| compound | symmetry | system | method | remark | result |
|---|---|---|---|---|---|
| bare monoclinic HfO2(001) | - | etch step *Hf + *OH + HF(g) → *Hf-F + H2O(g) (HF turning OH into H2O; once the site has reacted with 1 HF), 1.06 nm² cell | ωB97M-V//r²SCAN+rVV10 | not checked against measurements; a lower path may exist; the surface is metastable, as it has a lower form | activation barrier (from the adsorbed state) 0.74 eV; transition-state energy (relative to the separated reactants) -0.05 eV; reverse barrier (from the adsorbed products) 0.78 eV |
| amorphous InGaZnO4 with an areal OH density of 6.9 groups/nm² | - | reaction O-H* + O-SiH2Cl* → (O)2SiH2* + HCl (later ligand exchange; following O-H* + SiH2Cl2 → O-SiH2Cl* + HCl; the grafted Si is bonded to one O of the surface), 1.16 nm² supercell | HSE06-D3(BJ)//r²SCAN+rVV10 | not checked against measurements; may be largely strain; one patch of a glass that a learned potential made | reaction energy (to the separated products) 0.55 eV; reaction energy (to the adsorbed products, before desorption) 0.09 eV; desorption energy of the gaseous product 0.45 eV |
| gas-phase ion-pair formation e⁻ + InH(NMe3) → In(NMe3)⁺ + H⁻ + e⁻ | - | - | PBE0-D3(BJ)//ωB97X-D3(BJ) | not checked against measurements | thermochemical threshold energy at 0 K 6.67 eV |
| gaseous Al(SiH3)Cl | - | name: chloro(silyl)aluminium | ωB97M-V//ωB97X-D3(BJ) | - | change in the cation's energy on relaxing from the neutral's geometry -0.86 eV; change in the anion's energy on relaxing from the neutral's geometry -0.47 eV |
| splitting of Mo(C2H4)Cl3* into co-products MoCl3* and C2H4* on the (110) face of molybdenum | - | - | r²SCAN+rVV10//rev-vdW-DF2 | the same calculation in rev-vdW-DF2 missed its lab check; further bonds break past the saddle | activation barrier from the adsorbed reactant 0.58 eV |
| the third transition state in the aqueous cleavage of the Si-C bond of Si(CH2SiH3)2F-CH2SiH3 (a cluster model of SiC or SiCO) by water | - | 3 further explicit waters, in pure water, associative path; at this point: Si-C breaks and 2 H transfers | ωB97M-V/SMD//B3LYP-D4 | - | Si-C Wiberg bond order (bond to the leaving group) 0.18; intrinsic atomic orbital charge on the central Si 1.71 e; intrinsic atomic orbital charge on the leaving C -1.20 e |
| (110)-oriented silicon in which every top surface atom carries one H atom | - | etch step (*Si)(*SiH)2SiH + H2O(g) + H2O(g) → (*Si)(*SiH)SiH(OH) + *SiH2 + H2O(g) (H2O breaking the Si-Si chain bond, with a second H2O as the proton's relay), cell area 1.25 nm² | rev-vdW-DF2//r²SCAN+rVV10 | not checked against measurements | co-adsorption energy of both molecules before reaction (negative if bound) -0.49 eV; reaction energy (from the separated reactants to the separated products) 0.28 eV; reaction energy (from the separated reactants to the adsorbed products, before desorption) -0.05 eV; desorption energy of the gaseous product 0.33 eV |
| alpha-quartz SiO2 | - | Au(i) center, charge 0, spin 1/2, about C1 symmetry, nucleus: O with 2 Si at 1.62 to 1.63 Å, 2.65 Å from the atom with the most spin | PBEsol on HSE06 geometries | this charge is never the stable one | isotropic ¹⁷O hyperfine coupling a -18.8 MHz; axial ¹⁷O hyperfine coupling b (A∥ = a + 2b) -2.51 MHz; quadrupole coupling eQVzz/h of ¹⁷O -5.25 MHz; net spin on the atom (in its Voronoi cell) 0.024 electrons |
| amorphous 1:1:2 indium-gallium-zinc oxide | - | Zn atom (bonded to 4 O; 3.43 Å from the defect) at interstitial H (charge -1; as H on metal; nearest metals Zn at 1.7 Å, In at 1.9 Å, Zn at 2.7 Å, Ga at 2.9 Å and Zn at 3.4 Å) | r2SCAN | such values missed their lab check; a learned potential made the glass; usually not the lowest form at this charge; includes a lasting rearrangement of the glass | quadrupole coupling C_Q of ⁶⁷Zn 20.4 MHz; field-gradient asymmetry η 0.75 |
| gas-phase dissociative electron attachment e⁻ + ZnEt2(NMe3) → ZnEt(NMe3) + C2H5⁻ | - | - | PBE0-D3(BJ)//ωB97X-D3(BJ) | not checked against measurements | thermochemical threshold energy at 0 K 3.13 eV |
| gaseous Mg(allyl)2 | - | name: bis(allyl)magnesium | ωB97X-D3(BJ) | - | shortest Mg-C distance (center to ligand) 2.172 Å; longest Mg-C distance (center to ligand) 2.369 Å; allyl-Mg-allyl angle 160 degrees |
| ClF3/Ge(100)-p(2×2), clean surface with buckled dimers | - | coverage 0.78 per nm², reacted: split into Cl (on Ge) and 3 × F (on Ge), 3 Cl-F bonds opened | r²SCAN+rVV10 | this method missed its lab check | reactive adsorption energy from the gas (negative if exothermic) -11.26 eV |
| ZnO | - | V(O) center, total magnetic moment 1 μB for q = +1 and 0 μB for q = 0 | r2SCAN | one charge is never the lowest (negative U); this method missed its lab check | transition level above valence band (+1/0) 0.41 eV; transition level below conduction band (+1/0) 0.85 eV |
| gas-phase ion-pair formation e⁻ + Ta(vinyl)F4 → Ta(vinyl)F3⁺ + F⁻ + e⁻ | - | - | PBE0-D3(BJ)//ωB97X-D3(BJ) | not checked against measurements | thermochemical threshold energy at 0 K 9.58 eV |
| AlRh | No. 221 | off-center O on the Rh site | r2SCAN | - | relaxation volume (216-site supercell) -1.1 Å³; distance from the defect atom to the nearest Al atom 2.00 Å; displacement of the O defect atom from the center of its site 1.15 Å; Bader charge of the O defect atom -1.70 e |
| gallium zinc oxide (amorphous, 2 Ga per 1 Zn) | - | O atom (bonded to 2 Ga and 2 Zn at 1.83 to 2.49 Å), quenched, defect-free, sample ID 2 | r2SCAN | such values missed their lab check; a learned potential made the glass | quadrupole coupling C_Q of ¹⁷O -3.94 MHz; field-gradient asymmetry η 0.89 |